Computed values

IrMnTe4 (space group P2/m, No. 10) by r2SCAN+rVV10 → atomic volume 25.4 Å^3/atom
perovskite MgGeO3 (space group Pnma) by MACE-MPA-0 (machine-learned potential) → E_f -2.18 eV atom⁻¹; vs experimental value: MgGeO3 (phase not stated): formation enthalpy -1208.3 kJ/mol (298 K)
BiTeF (space group P63mc) by r²SCAN → lowest ω_opt(Γ) (< 0 if imaginary) 10.21 1/cm, mean clamped-ion dielectric constant 8.085, static refractive index n(0) averaged over directions 2.843
Cs2SeCl4Br2 (space group I4/mmm, No. 139) by GGA-PBEsol → Debye temperature (elastic) 138.2 K
KAgO2 (space group C2/c, No. 15), ε_biax = +1.5% in the (001) plane by GGA-PBEsol (remark: without LO-TO splitting) → highest Γ-point phonon frequency 590 1/cm
TaAu2 (space group I4/mmm) by optB88-vdW → atomic volume 17.6 Å^3/atom
KRbAg2O4 (space group Amm2), at 7.5 GPa by GGA-PBEsol (remark: doubtful) → mean clamped-ion dielectric constant 4.963, static refractive index n(0) averaged over directions 2.228
La2RhGa (space group Amm2, No. 38) by SevenNet-l3i5 (machine-learned potential) (remark: doubtful: it relaxed to a cell whose proportions differ from the given one's by over 8%) → atomic volume 25.9 Å^3/atom
Ga5P4Sb (space group Imm2), on the lattice of In5P4Sb by r2SCAN+D4 → calculated E_g 0.00 eV
InAlB2N4 (space group Pm), -1.5% uniaxial strain along [001] by PBEsol on HSE06 bands+SOC → direction-averaged μ_e at 300 K 135.7 cm² V⁻¹ s⁻¹, electron mobility parallel to the applied stress at 300 K 171.2 cm² V⁻¹ s⁻¹, mean transverse electron mobility (⊥ to the loading axis, 300 K) 117.9 cm² V⁻¹ s⁻¹
Sc3CoPt2 (space group P4/mmm, No. 123) by r²SCAN (remark: doubtful) → highest Gamma-point phonon wavenumber of the calculated cell 298.4 1/cm
In4N2PSb (space group P3m1, No. 156), ε_biax = -3% in the (0001) plane by r²SCAN → average of the two in-plane principal stresses (tension taken as positive) -3.621 GPa
tin dioxide (space group C2/m, No. 12) by HSE (remark: doubtful: it includes the strain energy of another functional's geometry) → E_f -1.62 eV atom⁻¹; vs experimental value: SnO2 (cassiterite, P42/mnm): formation enthalpy -581 kJ/mol (298 K)
CaGaAlS4 (space group P4/nbm), on the lattice of SrGaAlS4 by PET-OMAD-S (machine-learned potential) → lowest ω_opt(Γ) (< 0 if imaginary) 67.75 1/cm
Zn3S2Se (space group R3m, No. 160), ε_biax = +4.5% in the (0001) plane by Stillinger-Weber (force field) → atomic volume 21.9 Å^3/atom
K2Na2Cu4Te3Se (space group Cm, No. 8) by PET-OMAD-S+D3(BJ) (machine-learned potential) → modulus of rigidity (Hill average) 25.98 GPa, Young's modulus (Voigt–Reuss–Hill average) 64.08 GPa, highest Gamma-point phonon wavenumber of the calculated cell 236.6 1/cm, enthalpy of mixing ΔH_mix from the P-3m1 end members KNaCu2Te2 and KNaCu2Se2 10.86 meV/atom, ν_VRH 0.233, isotropic aggregate V_P 3.807 km/s
Pb2CaAsBr2Cl (space group P4/mmm, No. 123), at the lattice parameters of Pb2CaSbBr2Cl by r²SCAN → lowest ω_opt(Γ) (< 0 if imaginary) -94.52 1/cm
KYSe2 (space group P-3m1, No. 164) by GGA-PBEsol → calculated lowest direct bandgap 2.371 eV
TiTaAl4 (space group Amm2, No. 38) by LDA → atomic volume 15.2 Å^3/atom
Fe2RhAu (space group C2/m, No. 12) by HSE → calculated E_g 0.00 eV
AuZn (space group P-6m2), on the lattice of AuAl by rev-vdW-DF2 (remark: doubtful) → mean Fermi speed 9.711 10⁵ m/s
Ga3AlN3As (space group Cm, No. 8) by GGA-PBEsol → E_f -0.47 eV atom⁻¹
Ga2BP3 (space group P3m1), -1.2% uniaxial strain along [0001] by B3LYP → calculated lowest direct bandgap 2.103 eV
AgCd2GaTe4 (space group I-42m) by GGA-PBEsol → electron effective mass 0.05 m_0